Simulation summary

At the harmonic transition-state theory on rev-vdW-DF2 level, the reaction Hhfac* → hfac* + H* on Al/Cu-terminated θ-CuAl2(101) (Hhfac: hexafluoroacetylacetone (enol), hfac: hexafluoroacetylacetonate) (remark: this method missed its lab check on barriers; the surface itself rearranges) shows a log10 of the forward rate constant in s⁻¹ at 200 °C of 6.9, a log10 of the forward rate constant in s⁻¹ at 300 °C of 7.9, a log10 of the forward rate constant in s⁻¹ at 400 °C of 8.6, a log10 of the reverse rate coefficient in s⁻¹ per surface site at 300 °C, for unit coverages of the reacting species of 2.3 and a log10 of the reactive uptake coefficient per gas-surface collision at T = 300 °C of 0.0.
At the harmonic transition-state theory on RPBE//rev-vdW-DF2 level, H<sub>2</sub>O<sub>2</sub>(ads) → OOH(ads) + H(ads) on MeCp-covered Ir(111) (1.9 MeCp/nm²) (cell cross-section 1.61 nm^2) shows a log10 of the forward rate constant in s⁻¹ at 200 °C of 9.1, a log10 of the forward rate constant in s⁻¹ at 300 °C of 9.7 and a log10 of the forward rate constant in s⁻¹ at 400 °C of 10.1.
According to harmonic transition-state theory on optB88-vdW//rev-vdW-DF2, the elementary step RhCl(PF3)2* → RhCl(PF3)* + PF3* on Rh(111) at an Zn precoverage of 15.9 nm⁻² (1.57 nm² cell) (remark: the same calculation in rev-vdW-DF2 missed its lab check on clean surfaces' barriers; it may split as it lands; no saddle was found on the path; may be too fast, as any rise to the separated fragments isn't counted) has a log10 of the forward rate constant in s⁻¹ at 200 °C of 2.1, a log10 of the forward rate constant in s⁻¹ at 300 °C of 4.5 and a log10 of the forward rate constant in s⁻¹ at 400 °C of 6.1.
At the harmonic transition-state theory on optB88-vdW//rev-vdW-DF2 level, the reaction Ru(tmm)(CO)3* + O* → Ru(CO)3* + CH2C(CH2)CH2O* on Ru(10-11) (tmm: trimethylenemethane) (remark: the same calculation in rev-vdW-DF2 missed its lab check on barriers; only an estimate, as no saddle converged) shows a log10 of the forward rate coefficient in s⁻¹ per surface site at 200 °C, for unit coverages of the reactants of -4.2, a log10 of the forward rate coefficient in s⁻¹ per surface site at 300 °C, for unit coverages of the reactants of -1.2 and a log10 of the forward rate coefficient in s⁻¹ per surface site at 400 °C, for unit coverages of the reactants of 0.9.